Task: estimate the PBE result for the (100) surface of Zn5S2Se3 (I-4m2) (8.0 Å film).
Answer: surface formation energy 0.33 J m-2